Q: What does r²SCAN on HSE06 geometries give for Ti on the Mg site complexed with Al on the Mg site in MgO (magnesium oxide) (space group No. 225) (charge +1, spin 1, about C2v symmetry, nucleus: Ti with 6 O at 2.14 to 2.17 Å, part of the defect and with the most spin) (remark: transition-metal guests' couplings missed their lab check; the orbital term is left out, and may be large; in a test radical the isotropic part was over 25% off the all-electron value)?
A: The axial ⁴⁷Ti hyperfine coupling b (A∥ = a + 2b) is -5.53 MHz.